Computed values

formula  space group  case  theory  remark  result
Zr substituting for Ni at the Σ9 (221)[1-10] symmetric tilt grain boundary in CsCl-type NiAl  -  one Zr atom per 0.25 nm² of boundary, pulled along its normal at 0 K with the lateral lattice held, 56-site bicrystal 4.0 Å across at its narrowest with boundaries 14 Å apart, strain counted from the clean bicrystal's length, tension positive  r²SCAN  a lower structure of the boundary may exist  tensile stress at 15.75% strain 11.5 GPa; tensile stress at 16.5% strain 11.8 GPa; tensile stress at 18% strain 11.5 GPa
amorphous SiO2 with 4.1 OH groups/nm²  -  O atom (in C2H7OSi; bonded to H and Si; accepting an H bond from O) of the adsorbed product of the step O-SiMe2(NMe2)* + H2O → O-SiMe2(OH)* + HNMe2 (earlier: SiMe2(NMe2)2 binds at O-H and loses NMe2 as HNMe2), coverage 0.69 per nm²  r2SCAN ΔSCF on r2SCAN+rVV10 geometries  not checked against measurements; one small patch, and a learned potential made the glass; the surface is metastable, as it has a lower form; the product may have lower forms  O 1s core-level shift with respect to O bound to 2 H atoms in gaseous H2O -1.28 eV; initial-state part of BE(O 1s) − BE(1s of O bonded to 2 H in H2O gas) 0.89 eV; final-state contribution to the O 1s core-level shift relative to O bonded to 2 H in gas-phase H2O -2.17 eV
near-interface regular oxygen atom, a-HfO2 on a-InGaZn4O7  -  6.7 Å into the amorphous InGaZn4O7 from interface 1, total charge +1, reaction: O-H → H on another O, sought towards the channel's middle  HISS + transition-state theory with a kT/h prefactor  one path at one site in one model; not checked against measurements  base-10 logarithm of the reverse rate constant (s⁻¹) including zero-point energy at 125 °C 10.8; base-10 logarithm of the reverse rate constant (s⁻¹) including zero-point energy at 400 °C 11.9
Sc substituting for Al at the coincidence interface of Al3Sc(111) with N-terminated TiN(111)  -  one antisite atom per 0.87 nm², matched at 1:4 surface cells, rotated by 0°, TiN strained by -3.4% and -3.4%  RPBE  the same calculation in r2SCAN missed its lab check; an idealized interface, with no sites tried inside the TiN; the conductor would break within itself first  Rice–Wang ΔW_sep per antisite atom, antisite on the Al3Sc fracture surface (negative = embrittling) 1.10 eV
•Si≡(Ge,O,Si) dangling bond near the interface of the HfO2/SiO2/Si0.75Ge0.25(001) stack with the Si0.75Ge0.25 strained to Si  -  0.6 Å into the Si0.75Ge0.25 from interface 1, the upper (001) face of Si0.75Ge0.25 against SiO2, total charge 0, reaction: Si• + H2 → Si-H + H  HSE06 + transition-state theory with a kT/h prefactor  one path at one site in one model; the released atom ends up bonded, not free; this method missed its lab check  log10(k_forward [s⁻¹]), ZPE included, at 125 °C 3.3; log10(k_forward [s⁻¹]), ZPE included, at 400 °C 7.5; base-10 logarithm of the reverse rate constant (s⁻¹) including zero-point energy at 125 °C 4.1; base-10 logarithm of the reverse rate constant (s⁻¹) including zero-point energy at 400 °C 8.0
initially bare Si0.5Ge0.5(100), with buckled dimers (p(2×2)), after adsorbing 6.5 Br per nm²  -  reaction HBr(g) → Br(surface) + 1/2 H2(g), 1.23 nm² cell  r2SCAN+rVV10  this method missed its lab check on metals; one random arrangement of the alloy  integral reaction energy at this coverage, averaged from zero coverage -1.68 eV
cubic Ge (germanium)  Fd-3m, no. 227  Cu interstitial at the perfect screw (0°) dislocation, Burgers vector 1/2⟨110⟩, line along ⟨110⟩, core structure: glide set, reconstructed with a double period, one defect per 16.1 Å of line  r²SCAN  -  nearest-neighbour distance of Cu in the bulk, charge state +1 2.45 Å; Löwdin charge of Cu in the bulk, charge state +1 0.83 e
the reaction CH3OH* + Cl* → CH3O* + HCl* on Co(0001)  -  -  harmonic transition-state theory on RPBE//rev-vdW-DF2  -  log10(kf/s⁻¹) at 200 °C, per site at unit coverages 0.7; log10(kf/s⁻¹) at 300 °C, per site at unit coverages 2.9; log10(kf/s⁻¹) at 400 °C, per site at unit coverages 4.5; log10(k_rev/s⁻¹) at 300 °C, per site at unit coverages 10.2